DFT results

polar orthorhombic hafnium oxide (space group Pca2$_1$), zirconium–vacancy defect pair (ZrHf–VO), charge +1, spin 1/2, on the O site with 3 Hf at a mean 2.10 Å, about C1 symmetry, nucleus: Hf with 6 O at 2.01 to 2.22 Å, 3.92 Å from the atom with the most spin
functional: HSE
remark: the electron may be partly the host's own
local spin population from Voronoi analysis: 0.139 electrons
atomic s spin population ρ$_s$ (PAW sphere): 0.002 electrons
net p-electron spin within the atom's projector augmented-wave sphere: 0.004 electrons
integrated d spin density inside the atomic PAW sphere: 0.045 electrons